- trigonal PtTiS2Se2 in P-3m1, +1% equibiaxial strain in (0001): rev-vdW-DF2 strain-induced change in total energy 1.760 meV atom⁻¹, average in-plane stress (tensile positive) 1.423 GPa
- Se in P21/c, -0.5% biaxial strain in the (001) plane: MACE-MPA-0+D3(BJ) (machine-learned potential) strain-induced change in total energy 0.086 meV atom⁻¹, average in-plane stress (tensile positive) -0.092 GPa
- Cs2AgBiBr6 in Fm-3m, -0.75% uniaxial strain along [111]: PET-MAD-S 1.6 (machine-learned potential) strain-induced change in total energy 0.152 meV atom⁻¹, σ (uniaxial, tension positive) -0.172 GPa
- MgSnO2, free-standing 2D crystal, in-plane strain: -1%, biaxial: DFT (LDA) (remark: doubtful: it relaxed to a cell whose proportions differ from the given one's by over 8%) strain-induced change in total energy 1.430 meV atom⁻¹, average in-plane stress (tensile positive) -1.812 N/m
- KLaTiNbO6 in F-43m, +0.8% uniaxial strain along [111]: PET-MAD-S 1.6 (machine-learned potential) strain-induced change in total energy 0.310 meV atom⁻¹, σ (uniaxial, tension positive) 1.164 GPa
- type-VIII clathrate Si, under uniaxial strain of +3.6% in the [001] direction: DFT-PBE strain-induced change in total energy 11.22 meV atom⁻¹, σ (uniaxial, tension positive) 4.557 GPa
- Fe6SnAs in P-6m2, -2% biaxial strain in the (0001) plane: CHGNet 0.3.0 (machine-learned potential) strain-induced change in total energy 4.507 meV atom⁻¹, average in-plane stress (tensile positive) -2.896 GPa
- wurtzite GaN, +1.5% [11-20] uniaxial strain, lateral dimensions fixed: vdW-DF-cx strain-induced change in total energy 2.613 meV atom⁻¹, σ (uniaxial, tension positive) 4.569 GPa
- cubic TiSrO3, (001) biaxial strain, ε∥ = +4.5%, ε⊥ = 0: PET-OMat-S (machine-learned potential) strain-induced change in total energy 54.54 meV atom⁻¹, average in-plane stress (tensile positive) 14.02 GPa
- Zn2GaAl3O8 in Cm, +1.5% biaxial strain in the (001) plane: MACE-MPA-0+D3(BJ) (machine-learned potential) strain-induced change in total energy 3.522 meV atom⁻¹, average in-plane stress (tensile positive) 3.669 GPa
- monoclinic WSnO5 in Pm, +0.75% equibiaxial strain in (010): DFT-PBE strain-induced change in total energy 1.157 meV atom⁻¹, average in-plane stress (tensile positive) 2.059 GPa
- VZr in Pm-3m, +1.2% uniaxial strain along [001]: MACE-MPA-0 (machine-learned potential) strain-induced change in total energy 0.727 meV atom⁻¹, σ (uniaxial, tension positive) 1.054 GPa
- trigonal ordered CdS0.5Se0.5 in P3m1, +3% equibiaxial strain in (11-20): PBE+D3 strain-induced change in total energy 11.13 meV atom⁻¹, average in-plane stress (tensile positive) 2.300 GPa
- rhombohedral ZnCs2SeSO6 in R-3m, -0.5% equibiaxial strain in (0001): DFT-PBEsol strain-induced change in total energy 0.428 meV atom⁻¹, average in-plane stress (tensile positive) -0.701 GPa
- tetragonal AlCuTi2 in P4/mmm, (001) biaxial strain, ε∥ = +1%, ε⊥ = 0: EAM (force field) strain-induced change in total energy 1.544 meV atom⁻¹, average in-plane stress (tensile positive) 1.342 GPa
- spinel Al2CdO4 in Fd-3m, under uniaxial strain of +1.6% in the [001] direction: DFT-PBEsol strain-induced change in total energy 0.897 meV atom⁻¹, σ (uniaxial, tension positive) 1.832 GPa
- trigonal NbZrHfN3 in P-3m1, +3% equibiaxial strain in (0001): PET-OMat-S (machine-learned potential) strain-induced change in total energy 24.25 meV atom⁻¹, average in-plane stress (tensile positive) 11.26 GPa
- hexagonal La2O2S, (0001) biaxial strain, ε∥ = +1.5%, ε⊥ = 0: DFT-PBE strain-induced change in total energy 5.738 meV atom⁻¹, average in-plane stress (tensile positive) 3.150 GPa
- orthorhombic TaScO4 in Cmmm, -0.8% equibiaxial strain in (001): DFT-PBEsol strain-induced change in total energy 1.915 meV atom⁻¹, average in-plane stress (tensile positive) -2.895 GPa
- wurtzite AlN in P6_3mc, (0001) biaxial strain, ε∥ = +1%, ε⊥ = 0: DFT-PBEsol strain-induced change in total energy 3.190 meV atom⁻¹, average in-plane stress (tensile positive) 4.965 GPa
- orthorhombic Ta2O5 in Pmmn, +2.4% equibiaxial strain in (001): DFT-PBEsol strain-induced change in total energy 26.32 meV atom⁻¹, average in-plane stress (tensile positive) 12.38 GPa
- monoclinic FeKSe2 in C2/c, +2% equibiaxial strain in (001): SevenNet-l3i5 (machine-learned potential) strain-induced change in total energy 1.834 meV atom⁻¹, average in-plane stress (tensile positive) 0.506 GPa
- wurtzite ZnS, under uniaxial strain of +2.25% in the [0001] direction: DFT (LDA) strain-induced change in total energy 3.796 meV atom⁻¹, σ (uniaxial, tension positive) 3.164 GPa
- orthorhombic Zn2MgO3 in Cmc2_1, +3% equibiaxial strain in (001): rigid-ion Morse (force field) strain-induced change in total energy 7.356 meV atom⁻¹, average in-plane stress (tensile positive) 1.441 GPa
- Sc3InN4 in P-43m, +1% biaxial strain in the (111) plane, other dimensions held: DFT-PBE strain-induced change in total energy 2.668 meV atom⁻¹, average in-plane stress (tensile positive) 3.010 GPa
- half-Heusler LiMgP in F-43m, +1% uniaxial strain along [110], other dimensions held: DFT-r2SCAN strain-induced change in total energy 0.657 meV atom⁻¹, σ (uniaxial, tension positive) 1.181 GPa
- rhombohedral Cu2Ag2Co in R3m, +1% equibiaxial strain in (0001): MACE-MPA-0 (machine-learned potential) strain-induced change in total energy 2.126 meV atom⁻¹, average in-plane stress (tensile positive) 2.292 GPa
- rhombohedral SnHfCs4Cl12 in R-3m, -3% equibiaxial strain in (10-10): PET-OMat-S (machine-learned potential) strain-induced change in total energy 3.324 meV atom⁻¹, average in-plane stress (tensile positive) -0.549 GPa
- hexagonal CdS in P6_3/mmc, under uniaxial strain of +2% in the [11-20] direction: DFT-PBEsol strain-induced change in total energy 1.333 meV atom⁻¹, σ (uniaxial, tension positive) 1.151 GPa
- Mn3Co3Pt2 in P4mm, -2.4% uniaxial strain along [110]: PET-OMat-S (machine-learned potential) (remark: not the ground state) strain-induced change in total energy 4.840 meV atom⁻¹, σ (uniaxial, tension positive) -5.084 GPa
- monoclinic ordered Ga0.2Al0.8P in Cm, -1% equibiaxial strain in (001): GFN1-xTB (tight binding) strain-induced change in total energy 1.700 meV atom⁻¹, average in-plane stress (tensile positive) -1.274 GPa
- trigonal ordered Mg0.25Zn0.75O in P3m1, -2.4% equibiaxial strain in (0001): DFT-PBEsol strain-induced change in total energy 9.703 meV atom⁻¹, average in-plane stress (tensile positive) -5.373 GPa